Simulation summary

Q: What does HISS+SOC give for a Cl substitutional on O (ClO) in cubic AcO6OsRb2 (space group Fm-3m) (Cl doping level: 16.7%)?
A: The DOS within ~0.4 eV of E_F is 0.003 states/eV per atom.

Task: estimate the AM05 result for trigonal Cu4Ge2Ti3 (space group P31m).
Answer: DOS within ~0.4 eV of E_F 0.548 states/eV per atom

Q: What does PBEsol+SOC give for cubic Cr5Ti3 (space group Im-3m)?
A: The DOS within ~0.4 eV of E_F is 1.400 states/eV per atom, the largest local spin magnetic moment μ_spin is 0.633 Bohr magnetons and the largest magnitude of the atomic orbital moment μ_L is 0.008 Bohr magnetons.

Task: estimate the HSE result for a neutral missing Pd atom (VPd) in rhombohedral Pd3PtSr2 (space group R-3m) (24-atom host supercell).
Answer: DOS within ~0.4 eV of E_F 0.275 states/eV per atom

Q: What does LDA give for Cd substituting for Ga in BaMnGa2Ge (space group P2/m) (1 in 12)?
A: The DOS within ~0.4 eV of E_F is 0.410 states/eV per atom.

Q: What does GGA-PBEsol give for a neutral missing Sn atom (VSn) (next to 2 Si and 2 Sn) in orthorhombic ordered Si0.5Ge0.125Sn0.375 (space group Cmm2) (32-atom host supercell)?
A: The DOS within ~0.4 eV of E_F is 0.241 states/eV per atom.

Q: What does HSE give for a neutral H interstitial in Ti3CuZn2 (space group P4/mmm) (24-atom cell)?
A: The DOS within ~0.4 eV of E_F is 0.719 states/eV per atom.

Task: estimate the r²SCAN result for a neutral Pt-on-Bi antisite (site 2 of 2) in PtPd12Bi3 (space group P4/mmm) (32-atom cell).
Answer: DOS within ~0.4 eV of E_F 0.899 states/eV per atom

Q: What does r²SCAN give for a Mn substitutional on Fe (MnFe) in L12-ordered Fe3Pt (1/24 substitution) (remark: doubtful: the cells may differ in a second way, such as a distortion that only some of them made, so their differences needn't come from the stated change)?
A: The DOS within ~0.4 eV of E_F is 0.721 states/eV per atom, the DOS spin polarization near E_F is -68.04 % and the largest local spin magnetic moment μ_spin is 3.816 Bohr magnetons.

Task: estimate the r²SCAN result for a neutral Ge vacancy (site 2 of 2) in Si4C3Ge (space group Pm) (32-atom cell).
Answer: DOS within ~0.4 eV of E_F 0.104 states/eV per atom

Q: What does optB88-vdW give for a W substitutional on Ta (W_Ta) in tetragonal RhTa2V (space group P4_2/mmc) (1/16 substitution)?
A: The DOS within ~0.4 eV of E_F is 0.953 states/eV per atom.

Q: What does r²SCAN give for tetragonal HoMn2Si2 (space group I4/mmm)?
A: The DOS within ~0.4 eV of E_F is 0.694 states/eV per atom, the DOS spin polarization near E_F is -40.98 % and the largest local spin magnetic moment μ_spin is 3.880 Bohr magnetons.

Q: What does r2SCAN+D3(BJ) give for Hf3Se4Te2 (space group P3m1)?
A: The DOS within ~0.4 eV of E_F is 0.148 states/eV per atom.

Q: What does r2SCAN+SOC give for tetragonal Al4La2Pt3Sn (space group P-4m2)?
A: The DOS within ~0.4 eV of E_F is 0.539 states/eV per atom.

Q: What does r²SCAN give for rhombohedral BiLaTeY (space group R3m)?
A: The DOS within ~0.4 eV of E_F is 0.465 states/eV per atom.

Task: estimate the GGA-PBEsol result for monoclinic AsGa3NP (space group Cm).
Answer: DOS within ~0.4 eV of E_F 0.036 states/eV per atom

Q: What does HSE give for a Cu substitutional on Ni (CuNi) (next to 8 Al, 5 Ni and 1 Ru) in orthorhombic Al6Co2Ni3Ru (space group Pmm2) (1/6 substitution)?
A: The DOS within ~0.4 eV of E_F is 0.233 states/eV per atom, the DOS spin polarization near E_F is 9.31 %, the net magnetic moment of the simulation cell (spin only) is 3.969 Bohr magnetons and the largest local spin magnetic moment μ_spin is 1.338 Bohr magnetons.

Q: What does HSE give for cubic ordered Pt3Al0.5In0.5 (space group Fm-3m)?
A: The DOS within ~0.4 eV of E_F is 0.516 states/eV per atom, the G_VRH is 80.39 GPa, the VRH Young's modulus is 216.4 GPa, the C11 is 316.2 GPa, the C12 is 193.3 GPa and the C44 is 96.23 GPa.

Q: What does GGA-PBEsol give for a neutral Ga-on-La antisite (GaLa) in rhombohedral CoGa4LaRh2 (space group R-3m) (32-atom host supercell)?
A: The DOS within ~0.4 eV of E_F is 0.540 states/eV per atom.

Q: What does optB86b-vdW give for a neutral missing Cu atom (VCu) (next to 4 Ag, 6 Cu and 2 Ti) in orthorhombic AgCu4Ti3 (space group Pmm2) (32-atom host supercell)?
A: The DOS within ~0.4 eV of E_F is 0.875 states/eV per atom.

Task: estimate the GGA-PBEsol result for a Hf substitutional on Zr (HfZr) in hexagonal N2WZr (space group P-6m2) (1/8 substitution) (remark: doubtful).
Answer: DOS within ~0.4 eV of E_F 0.378 states/eV per atom

Q: What does HSE12s give for hexagonal HfMoN3Zr (space group P6_3mc)?
A: The DOS within ~0.4 eV of E_F is 0.414 states/eV per atom.

Q: What does r2SCAN+rVV10 give for a Cd substitutional on In (CdIn) (8-fold site) in orthorhombic Fe2In3Sr (space group Cmcm) (1/12 substitution) (remark: not the ground state)?
A: The DOS within ~0.4 eV of E_F is 0.606 states/eV per atom, the DOS spin polarization near E_F is -38.25 %, the net magnetic moment of the simulation cell (spin only) is 21.57 Bohr magnetons and the largest local spin magnetic moment μ_spin is 2.894 Bohr magnetons.

Q: What does r²SCAN give for tetragonal Ag5MgY2 (space group I4/mmm)?
A: The DOS within ~0.4 eV of E_F is 0.498 states/eV per atom.